An O atom (neighbours Zn at 1.97 Å (which has 4 O), Zn at 1.98 Å (4 O), In at 2.16 Å (6 O), In at 2.18 Å (5 O); 3.59 Å from the defect) at an O vacancy (charge +1; the missing O was bonded to 2 In and 1 Zn; nearest metals In at 2.0 Å, In at 2.0 Å, Zn at 2.2 Å, Zn at 3.1 Å and Ga at 3.1 Å) in amorphous InGaZnO4 of low density (5.24 g/cm³) was studied in LAK on r2SCAN geometries (remark: a learned potential made the glass; this form is never the stable one in HSE06), where its local s spin magnetization inside the PAW sphere equals 0.006 electrons and its p-electron spin moment of the atom within its PAW sphere equals 0.041 electrons.